First-principles data

Task: estimate the DFT-PBEsol result for Sb$_{2}$S$_{5}$ [Fdd2, #43].
Answer: mass per unit volume 2.655 g/cm³, mean nearest-neighbor separation 2.285 Å, cell parameter a 12.28 Å, lattice parameter b 28.61 Å, c 5.753 Å and average first-shell bond length around the S site 2.261 Å
As measured, Sb2S5 (amorphous) has a density of 4.12 g/cm³.